MS-B86bl predicts that tetragonal Mo3Ti5 (space group #123) (-0.75% axial strain in the [001] direction) has a volume of 16.3 Å³/atom.
r²SCAN gives cubic CdGeMg (space group #216) (+2.25% axial strain in the [111] direction) a lattice constant a of 6.442 Å, a density of 5.204 g/cm³, a mean distance to the nearest neighbour of 2.776 Å, a shortest distance from Cd to its first shell of neighbours of 2.777 Å, a longest distance from Cd to its first shell of neighbours of 2.827 Å and a mean transverse strain of -0.486 %.
HSE06@PBE gives rhombohedral LaS2Tl (space group #166) a calculated smallest direct gap of 3.152 eV.
r²SCAN gives tetragonal FePd9Ti2 (space group #123) ([001], [100] shear strain component = +1.5%) a density of states within about 0.4 eV of the Fermi level of 0.476 states/eV per atom, a spin polarisation near the Fermi level of -19.12 % and a largest spin moment on one atom of 3.568 μB.
When MnTe2 (Pa-3) is measured, the density is 6.15 g/cm³ (from lattice constant). rev-vdW-DF2 gives monoclinic MnTe2 (space group #12) a density of 6.848 g/cm³, a mean distance to the nearest neighbour of 2.671 Å, a lattice constant a of 6.588 Å, a lattice constant b of 3.805 Å, a lattice constant c of 6.000 Å and a β of the conventional cell of 90.05 °.
SCAN+rVV10 gives rhombohedral ordered LuTe0.5S0.5 (space group #166) a volume of 22.6 Å³/atom.
r²SCAN gives orthorhombic Ti7W5 (space group #65) (+3% biaxial strain parallel to (001), zero out-of-plane strain) a mean distance to the nearest neighbour of 2.760 Å, a shortest distance from Ti to its first shell of neighbours of 2.716 Å and a longest distance from Ti to its first shell of neighbours of 3.683 Å.
PBEsol gives AlB2-type B2Ta (space group #191) a lowest optical phonon at the zone centre (negative if imaginary) of 411.4 cm⁻¹.